Computed values

Crystal  Theory  Remark  log₁₀ k<sub>ub</sub> (s⁻¹), upper bound at T = 300 °C and p(N<sub>2</sub>) = 100 Pa
gas-phase reaction WI3 → WI2 + I  a collision-limit estimate on ωB97M-V//PBE0-D3(BJ) with Lindemann falloff  not checked against measurements  -12.0
gas-phase reaction Al(N(CH3)2)2Cl → Al(N(CH3)2)2 + Cl  a collision-limit estimate on PBE0-D3(BJ) with Lindemann falloff  not checked against measurements  -28.2